DFT results

Au$_{8}$Sn$_{3}$Bi$_{3}$ in #12, 119Sn Mössbauer spectrum by r²SCAN -> site-averaged isomer shift δ$_{IS}$ (CaSnO$_{3}$ or SnO$_{2}$ reference) 2.40 mm/s
Ca$_{3}$Ga$_{8}$ in #71 by r²SCAN -> Ga–Ga nearest-neighbor distance 2.44 angstrom, shortest Ca–Ga bond length 3.23 angstrom
PbLu$_{2}$F$_{8}$ in #12 by HSE06 -> calculated smallest direct band-gap energy E$_{g}$,dir 7.47 eV, calculated SOC-corrected band gap 6.69 eV, calculated direct band gap with SOC 6.77 eV
Ti$_{5}$AuSb$_{3}$ in #193 by r²SCAN -> shortest Ti–Au bond length 2.71 angstrom, Ti–Ti nearest-neighbor distance 2.78 angstrom, shortest Ti–Sb bond length 2.79 angstrom
LaTiSiO$_{5}$ in #15 by r²SCAN+U -> elastic constant C$_{44}$ 38.0 GPa, elastic constant C$_{55}$ 69.3 GPa, elastic constant C$_{66}$ 39.5 GPa, elastic constant C$_{15}$ 31.2 GPa, elastic constant C$_{25}$ -1.7 GPa, elastic constant C$_{35}$ -21.4 GPa
Ba3GaBi3 in Cmce by HSE06 -> calculated smallest direct band-gap energy E$_{g}$,dir 0.42 eV, calculated SOC-corrected band gap 0.00 eV
Au$_{2}$Zn in #63 by r²SCAN -> Au 5d projected DOS at the Fermi level (states/eV per Au atom) 0.060, Zn 3d projected DOS at the Fermi level (states/eV per Zn atom) 0.005
C$_{6}$H$_{14}$ClGdN$_{10}$O$_{7}$ in #2 by r²SCAN+rVV10 -> bulk/shear modulus ratio 1.98, longitudinal speed of sound 3.98 km s⁻¹, transverse elastic wave velocity v$_{t}$ 2.19 km s⁻¹, mean sound velocity v$_{m}$ 2.44 km s⁻¹, characteristic Debye temperature Θ 339 K, minimum lattice contribution to the thermal conductivity 1.0 W/(m·K)
Cu$_{2}$GaSe$_{3}$ in #44 by r²SCAN -> compression modulus 71 GPa
Ni$_{2}$Pt$_{2}$Cu$_{3}$ in #12 by r²SCAN -> worst-axis ρ$_{0λ}$ 19.2 ×10⁻¹⁶ Ω m²
La6FeSn2 in P-62m by r²SCAN -> net magnetic moment μ 0.00 μ_B/atom
Pd$_{5}$Sn$_{7}$ in #5 by r²SCAN -> Pd 4d projected DOS at the Fermi level (states/eV per Pd atom) 0.18, Sn 5s projected DOS at the Fermi level (states/eV per Sn atom) 0.081, Sn 5p projected DOS at the Fermi level (states/eV per Sn atom) 0.32